First-principles data

r²SCAN gives CaIrO3 (space group R-3c, rhombohedral) a reflectance (450 nm) of 33 %, a reflectance (550 nm) of 27 %, a reflectance (633 nm) of 24 % and a reflectance (650 nm) of 23 %.
r2SCAN+rVV10 predicts that Y4Te3Se (space group Cmmm) has a reflectance (450 nm) of 16 %, a reflectance (550 nm) of 36 %, a reflectance (633 nm) of 47 % and a reflectance (650 nm) of 49 %.
r²SCAN predicts that Y3Zn2In4 (space group C2/m, monoclinic) has a reflectance (450 nm) of 52 %, a reflectance (550 nm) of 50 %, a reflectance (633 nm) of 49 % and a reflectance (650 nm) of 49 %.
r²SCAN predicts that Pt2CuAl (space group P4/mmm, tetragonal) has a reflectance (450 nm) of 55 %, a reflectance (550 nm) of 58 %, a reflectance (633 nm) of 62 % and a reflectance (650 nm) of 63 %.
r²SCAN gives Sr3Pt8Ga (space group R3m, rhombohedral) a reflectance (450 nm) of 52 %, a reflectance (550 nm) of 56 %, a reflectance (633 nm) of 55 % and a reflectance (650 nm) of 55 %.
r²SCAN gives CuRh2Se4 (space group C2/m, monoclinic) a reflectance (450 nm) of 52 %, a reflectance (550 nm) of 53 %, a reflectance (633 nm) of 49 % and a reflectance (650 nm) of 49 %.
r²SCAN gives V3Pd (space group Cmmm, orthorhombic) a reflectance (450 nm) of 56 %, a reflectance (550 nm) of 60 %, a reflectance (633 nm) of 61 % and a reflectance (650 nm) of 61 %.
r2SCAN+rVV10 predicts that rock-salt ScSb (space group Fm-3m) has a reflectance (450 nm) of 44 %, a reflectance (550 nm) of 44 %, a reflectance (633 nm) of 45 % and a reflectance (650 nm) of 45 %.